DFT results

[HSE06-D3(BJ)//r2SCAN+rVV10] a-Si₃N₄ with 4.3 NH₂/nm² and 4.3 NH/nm², reaction NH2* + EtSH → SEt* + NH3 (EtSH = ethanethiol), 1.16 nm² surface unit cell (remark: r2SCAN+rVV10 missed its lab check on barriers; its edge-sharing tetrahedra may be unusually reactive; one patch of a glass that a learned potential made; the slab has a lower form): barrier height measured from the adsorbed state = 1.07 eV, apparent barrier (transition state vs. separated reactants) = 0.31 eV
[rev-vdW-DF2//r2SCAN+rVV10] amorphous Al₂O₃ with 7.2 OH/nm², reaction Hf(MeCp)2Me2 → Hf(MeCp)2Me* + Me* (Hf(MeCp)2Me2 = dimethylbis(methylcyclopentadienyl)hafnium), 2.22 nm² surface unit cell (remark: r2SCAN+rVV10 missed its lab check on barriers; a lower path may exist; includes a surface proton's move; one patch of a glass that a learned potential made; the slab has a lower form): barrier height measured from the adsorbed state = 1.09 eV
[r2SCAN+rVV10] amorphous Si₄₀O₄₀N₁₈C₁₀H₁₄ cell representing SiOCN with 11 at.% H, reaction Si-O + HF → Si-F + H-O of one molecule with one Si-O bond, for the bond with the lowest-energy transition state found (remark: barely checked against measurements; the glass is a bond-switching model; probably about 0.2 eV too low, to judge by coupled cluster on molecules): ΔE‡ relative to the molecule's lowest minimum beside the bond = 0.71 eV
[HSE06-D3(BJ)//r2SCAN+rVV10] α-cristobalite SiO2(101) with 4.9 single silanols per nm², reaction O-SiMe2(NMe2)* + O3 → O-SiMe2(NMeCH2-OOOH)* (oxidant's insertion; following O-H* + SiMe2(NMe2)2 → O-SiMe2(NMe2)* + HNMe2; the grafted Si is bonded to one O of the surface), 1.63 nm² cell (remark: not checked against measurements; a lower path may exist; one determinant describes ozone poorly; the surface has already gained unpaired spins): ΔE‡ (from the adsorbed state) = 0.04 eV
[RPBE//r2SCAN+rVV10] clean (1̄11)-oriented slab of monoclinic HfO₂, ligand transfer O* + SO2Cl2 → O-SO2Cl* + Cl*, which hands Cl to a top Hf atom (originally bonded to 6 O), surface unit cell of 1.31 nm² (remark: not checked against measurements; the barrier may be largely the molecule's release from another site; the ligand ends on another atom; this method's largest rise lies between other states): barrier height measured from the adsorbed state = 0.50 eV, energy of the transition state relative to the isolated reactants = 0.76 eV, E_b,rev = 1.56 eV, overall barrier (largest rise from any state to a later one) = 0.94 eV
[ωB97M-V//r2SCAN+rVV10] H-covered 4H-SiC(0001) with bilayer steps, reaction H* + H* → H2(g) (recombinative desorption) at two neighbouring atoms of a step's edge (C-H and C-H), 2.62 nm² cell (remark: r2SCAN+rVV10 missed its lab check on barriers; a higher saddle may lie on the way; a spin crossing wasn't calculated; the saddle covers only part of the step): E_act = 5.11 eV
[r2SCAN+rVV10] clean Si(001)-(2×1) with rebonded SB steps, reaction C2H2(g) → C2H2* (addition to dangling bonds; one C atom bonds to each site) at the two atoms of the upper terrace's last dimer (bare Si and bare Si), surface cell area 4.73 nm² (remark: this method missed its lab check on barriers; no saddle was found; the barrier from the intact adsorbed state is unknown; the steps were kept buckled, though a level form with spins is lower in some methods): activation energy relative to the initial point of the path = 0.00 eV
[rev-vdW-DF2//r2SCAN+rVV10] clean W(110) surface, reaction HBpin → C6H12BO2* + H* (by C-H scission; HBpin = pinacolborane), 1.13 nm² surface unit cell (remark: r2SCAN+rVV10 missed its lab check on barriers): barrier height measured from the adsorbed state = 0.59 eV, apparent barrier (transition state vs. separated reactants) = -1.26 eV
[r2SCAN+rVV10] disordered RuO₂ adlayer on Ru(0001) with surface OH coverage of 3.8 per nm² (model of native RuOx on Ru), reaction SiMe2(NMe2)2 → SiMe2(NMe2)* + NMe2* (SiMe2(NMe2)2 = bis(dimethylamino)dimethylsilane), 1.57 nm² surface unit cell (remark: this method missed its lab check on barriers; includes a change of the surface's moments; includes a rearrangement of the surface; one patch of a glass that a learned potential made): barrier height measured from the adsorbed state = 1.25 eV
[r2SCAN+rVV10] (100) face of β-ZrF₄, ligand transfer F* + Si(CH3)3(NMe2) → NMe2* + SiF(CH3)3, which hands NMe2 to a top Zr atom (originally bonded to 6 F), surface unit cell of 1.54 nm² (remark: this method missed its lab check on barriers; a lower path may exist): barrier height measured from the adsorbed state = 1.45 eV, energy of the transition state relative to the isolated reactants = -0.30 eV, barrier for the reverse step, starting from the adsorbed products = 0.91 eV, highest overall barrier between any state and a later state, with the desorption step counted = 1.45 eV
[HSE06-D3(BJ)//r2SCAN+rVV10 with a ωB97M-V cluster correction] otherwise H-passivated Si(110) surface, reaction SiH3* + H* → SiH2* + H2(g) (elimination from an adsorbed fragment; the group's H leaves with the other site's H) at two bonded surface atoms (Ge-SiH3 and Ge-H), surface cell area 1.25 nm² (remark: not checked against measurements; may be too high, as the path was followed without spin): E_act = 2.61 eV
[ωB97M-V//r2SCAN+rVV10] In₀.₅Ga₀.₅As(110) surface without adsorbates, reaction PH3(g) → PH2* + H* (dissociative adsorption; PH2 goes to the Ga atom and H to the As atom) at two bonded surface atoms (bare Ga and bare As), surface cell area 1.46 nm² (remark: r2SCAN+rVV10 missed its lab check on barriers; one random arrangement of the alloy): ΔE‡ (from the adsorbed state) = 1.64 eV, apparent activation energy (TS relative to the separated reactants) = 0.92 eV, energy barrier of the reverse step = 1.42 eV